Simulation summary

With AM05, we obtain for the neutral V_{Mg} defect in La₂MgSi₂ (P4/mbm, #127) (cell size N_atoms = 30) a DOS within ~0.4 eV of EF of 0.539 states/eV per atom.
With GGA-PBEsol, we obtain for Ni₇PdSb₄Zr₄ (Cmc2₁, #36) (long dopant–dopant distance) a DOS within ~0.4 eV of EF of 0.605 states/eV per atom and a pairwise interaction energy ΔE_int (positive = repulsive) of -0.041 eV.
With r²SCAN, we obtain for a (101̄0) slab of FeGa₃Ge₂La₃ (P6̄2m, #189) (12.3 Å thick layer) a surface energy of 0.9 J/m^2.
Calculations on a (1 0 0) slab of AlPt₅ (C2/m, #12) (5.7 Å thick layer) with BEEF-vdW yield a DOS within ~0.2 eV of EF of 0.807 states/eV per atom.